* KAcTe2O8 (C2/m): r²SCAN mean atoms-in-molecules (AIM) charge on K 0.89 e, mean atoms-in-molecules (AIM) charge on Ac 2.43 e, mean atoms-in-molecules (AIM) charge on Te 3.34 e, mean atoms-in-molecules (AIM) charge on O -1.25 e
* CH8CuN2O5P2 (No. 15): r2SCAN+rVV10 mean atoms-in-molecules (AIM) charge on N -1.32 e, mean atoms-in-molecules (AIM) charge on H -0.04 e, mean atoms-in-molecules (AIM) charge on Cu 1.32 e, mean atoms-in-molecules (AIM) charge on C 2.01 e, mean atoms-in-molecules (AIM) charge on P 3.42 e, mean atoms-in-molecules (AIM) charge on O -1.44 e
* CsPbAsCl6 (P312): r2SCAN+rVV10 mean atoms-in-molecules (AIM) charge on Cs 0.90 e, mean atoms-in-molecules (AIM) charge on Pb 1.34 e, mean atoms-in-molecules (AIM) charge on As 1.38 e, mean atoms-in-molecules (AIM) charge on Cl -0.60 e
* Y2Pd4GaSn3 (No. 115): r²SCAN mean atoms-in-molecules (AIM) charge on Y 1.76 e, mean atoms-in-molecules (AIM) charge on Pd -0.99 e, mean atoms-in-molecules (AIM) charge on Ga 0.15 e, mean atoms-in-molecules (AIM) charge on Sn 0.09 e
* La2RhCuGe2 (No. 187): r²SCAN mean atoms-in-molecules (AIM) charge on La 1.56 e, mean atoms-in-molecules (AIM) charge on Rh -1.06 e, mean atoms-in-molecules (AIM) charge on Cu -0.45 e, mean atoms-in-molecules (AIM) charge on Ge -0.81 e
* ZrSn3 (No. 63): r²SCAN mean atoms-in-molecules (AIM) charge on Zr 1.28 e, mean atoms-in-molecules (AIM) charge on Sn -0.43 e
* Zr2CoCu (No. 11): r²SCAN mean atoms-in-molecules (AIM) charge on Zr 1.38 e, mean atoms-in-molecules (AIM) charge on Co -1.51 e, mean atoms-in-molecules (AIM) charge on Cu -1.24 e
* Zr6NbBi2 (No. 189): r²SCAN mean atoms-in-molecules (AIM) charge on Zr 0.88 e, mean atoms-in-molecules (AIM) charge on Nb -1.91 e, mean atoms-in-molecules (AIM) charge on Bi -1.69 e
* GaSiSe3 (C2/m): r2SCAN+rVV10 mean atoms-in-molecules (AIM) charge on Ga 0.78 e, mean atoms-in-molecules (AIM) charge on Si 2.14 e, mean atoms-in-molecules (AIM) charge on Se -0.97 e
* Pb2YbSbO6 (No. 12): r²SCAN mean atoms-in-molecules (AIM) charge on Pb 1.39 e, mean atoms-in-molecules (AIM) charge on Yb 2.17 e, mean atoms-in-molecules (AIM) charge on Sb 3.07 e, mean atoms-in-molecules (AIM) charge on O -1.34 e
* BaZrS3 (No. 12): r2SCAN+rVV10 mean atoms-in-molecules (AIM) charge on Ba 1.56 e, mean atoms-in-molecules (AIM) charge on Zr 2.15 e, mean atoms-in-molecules (AIM) charge on S -1.24 e
* Ta (Im-3m): r²SCAN mean atoms-in-molecules (AIM) charge on Ta 0.00 e
* SrLa2Zn3 (P4/mmm): r²SCAN mean atoms-in-molecules (AIM) charge on Sr 1.24 e, mean atoms-in-molecules (AIM) charge on La 1.12 e, mean atoms-in-molecules (AIM) charge on Zn -1.16 e
* Nb2CrRh (P4/mmm): r²SCAN mean atoms-in-molecules (AIM) charge on Nb 0.74 e, mean atoms-in-molecules (AIM) charge on Cr -0.26 e, mean atoms-in-molecules (AIM) charge on Rh -1.21 e
* Co2Pd (Pnma): r²SCAN mean atoms-in-molecules (AIM) charge on Co 0.24 e, mean atoms-in-molecules (AIM) charge on Pd -0.48 e
* Sc2Zr4In3N3 (No. 15): r²SCAN mean atoms-in-molecules (AIM) charge on Sc 1.56 e, mean atoms-in-molecules (AIM) charge on Zr 1.50 e, mean atoms-in-molecules (AIM) charge on In -1.04 e, mean atoms-in-molecules (AIM) charge on N -2.01 e
* Sc2MoGa5 (No. 107): r²SCAN mean atoms-in-molecules (AIM) charge on Sc 1.43 e, mean atoms-in-molecules (AIM) charge on Mo -0.05 e, mean atoms-in-molecules (AIM) charge on Ga -0.56 e
* W2NiRh (No. 25): r²SCAN mean atoms-in-molecules (AIM) charge on W 0.56 e, mean atoms-in-molecules (AIM) charge on Ni -0.36 e, mean atoms-in-molecules (AIM) charge on Rh -0.77 e
* Sc5Cu (No. 12): r²SCAN mean atoms-in-molecules (AIM) charge on Cu -2.30 e
* C6H8CuN6O8 (No. 14): r2SCAN+rVV10 mean atoms-in-molecules (AIM) charge on Cu 1.30 e, mean atoms-in-molecules (AIM) charge on C 1.11 e, mean atoms-in-molecules (AIM) charge on O -0.90 e, mean atoms-in-molecules (AIM) charge on N -0.80 e, mean atoms-in-molecules (AIM) charge on H 0.50 e
* Y4Cu2S (No. 12): r²SCAN mean atoms-in-molecules (AIM) charge on Y 1.36 e, mean atoms-in-molecules (AIM) charge on Cu -1.82 e, mean atoms-in-molecules (AIM) charge on S -1.79 e
* RbNiRhS3 (No. 11): r²SCAN mean atoms-in-molecules (AIM) charge on Rb 0.82 e, mean atoms-in-molecules (AIM) charge on Ni 0.66 e, mean atoms-in-molecules (AIM) charge on Rh 0.60 e, mean atoms-in-molecules (AIM) charge on S -0.69 e
* C10H8ClN3O2Zn (P-1): r2SCAN+rVV10 mean atoms-in-molecules (AIM) charge on Zn 1.30 e, mean atoms-in-molecules (AIM) charge on C 0.39 e, mean atoms-in-molecules (AIM) charge on O -1.26 e, mean atoms-in-molecules (AIM) charge on N -0.99 e, mean atoms-in-molecules (AIM) charge on H 0.12 e, mean atoms-in-molecules (AIM) charge on Cl -0.69 e
* Zr3NiRu2Ga3 (No. 189): r²SCAN mean atoms-in-molecules (AIM) charge on Zr 1.55 e, mean atoms-in-molecules (AIM) charge on Ni -0.91 e, mean atoms-in-molecules (AIM) charge on Ru -1.57 e, mean atoms-in-molecules (AIM) charge on Ga -0.20 e
* BaSr2(AsO4)2 (R-3m): r²SCAN mean atoms-in-molecules (AIM) charge on Ba 1.64 e, mean atoms-in-molecules (AIM) charge on Sr 1.68 e, mean atoms-in-molecules (AIM) charge on As 2.79 e, mean atoms-in-molecules (AIM) charge on O -1.32 e
* K2LiPuCl5 (No. 36): r2SCAN+U mean atoms-in-molecules (AIM) charge on K 0.87 e, mean atoms-in-molecules (AIM) charge on Li 0.90 e, mean atoms-in-molecules (AIM) charge on Pu 1.56 e, mean atoms-in-molecules (AIM) charge on Cl -0.84 e
* PbCdO3 (No. 62): r²SCAN mean atoms-in-molecules (AIM) charge on Pb 2.14 e, mean atoms-in-molecules (AIM) charge on Cd 1.32 e, mean atoms-in-molecules (AIM) charge on O -1.15 e
* LaCo2BP (No. 107): r²SCAN mean atoms-in-molecules (AIM) charge on La 1.51 e, mean atoms-in-molecules (AIM) charge on Co -0.05 e, mean atoms-in-molecules (AIM) charge on B -0.53 e, mean atoms-in-molecules (AIM) charge on P -0.89 e
* FeAlO3 (Pnma): r2SCAN+U mean atoms-in-molecules (AIM) charge on Fe 1.90 e, mean atoms-in-molecules (AIM) charge on Al 2.59 e, mean atoms-in-molecules (AIM) charge on O -1.50 e
* NaCa2InCl8 (No. 10): r2SCAN+rVV10 mean atoms-in-molecules (AIM) charge on Na 0.89 e, mean atoms-in-molecules (AIM) charge on Ca 1.61 e, mean atoms-in-molecules (AIM) charge on In 1.78 e, mean atoms-in-molecules (AIM) charge on Cl -0.73 e
* Pd6Cu2Ge (No. 12): r²SCAN mean atoms-in-molecules (AIM) charge on Pd -0.18 e, mean atoms-in-molecules (AIM) charge on Cu 0.28 e, mean atoms-in-molecules (AIM) charge on Ge 0.54 e
* SrPdZn2Sn (No. 44): r²SCAN mean atoms-in-molecules (AIM) charge on Sr 1.42 e, mean atoms-in-molecules (AIM) charge on Pd -0.80 e, mean atoms-in-molecules (AIM) charge on Zn -0.14 e, mean atoms-in-molecules (AIM) charge on Sn -0.34 e